DFT results

r2SCAN meta-GGA gives an O atom (bonded to 4 In; to 3 In without the defect; 3.18 Å from the defect) at an O vacancy (charge 0; the missing O was bonded to 4 In; nearest metals In at 1.9 Å, In at 2.2 Å, In at 2.3 Å, In at 2.7 Å and In at 3.9 Å) in amorphous InGaZnO_x (In/Ga/Zn molar ratio 4/1/1) (remark: not checked against measurements; a learned potential made the glass; with the core hole its sign may differ) an initial-state contribution to the O 1s binding energy shift from the average over O atoms in the defect-free film of 0.19 eV and an initial-state oxygen 1s core-electron binding energy minus that of the same atom without the defect of 0.09 eV.

HSE06 + transition-state theory with r2SCAN prefactors predicts that an O vacancy in amorphous Sn-Zn oxide (Sn:Zn = 1:2) (mean over sites) (remark: a learned potential made the glass; not checked against measurements) has a log10(k/s⁻¹) for the lowest-barrier vacancy jump at 100 °C, q = +2 of 6.0, a log10(k/s⁻¹) for the lowest-barrier vacancy jump at 250 °C, q = +2 of 8.0 and a log10(k/s⁻¹) for the lowest-barrier vacancy jump at 400 °C, q = +2 of 9.0.

HSE06 on r2SCAN geometries gives an O atom (bonded to 1 In and 3 Zn at 1.89 to 2.28 Å) in amorphous ternary oxide containing indium and zinc in a mole ratio of 1 to 2 (pristine structure from quench run 4) (remark: such values missed their lab check; a learned potential made the glass) a ¹⁷O quadrupole coupling C_Q (eQV_zz/h) of 2.59 MHz.

LC-ωPBE-D3(BJ)/SMD//B3LYP-D4 with no outer waters gives [Fe(H2O)6]³⁺(aq) + C6H18N4(aq) ⇌ [Fe(C6H19N4)(OH)(H2O)2]³⁺(aq) + 3 H2O (ligand, in any protonation state: triethylenetetramine) (remark: the same calculation in ωB97M-V/SMD missed its lab check; the method's mean absolute error on like measurements is 10.4 log units) a decadic logarithm of the complexation constant at 25 °C of 41.5.